{"compound": "SrPb3Ba2B2N6", "space_group": "I4mm", "method": "HSE06", "remark": "doubtful: it includes the strain energy of another functional's geometry", "energy of mixing from Sr2BaBN3 and Pb2BaBN3 in the P4/mmm structure [meV/atom]": -38.65}